ThBeAlC2 (thorium beryllium aluminum carbide) (space group No. 156) | vdW-DF-cx | volume: 12.5 Å³/atom
AgIn3As2Se2 (space group No. 115) | r2SCAN+rVV10 | volume: 27.9 Å³/atom
ReNCl4 (space group No. 79) | r2SCAN+rVV10 | volume: 22.5 Å³/atom
GaGeP (space group Pmn21) | DFT (r2SCAN) | volume: 21.1 Å³/atom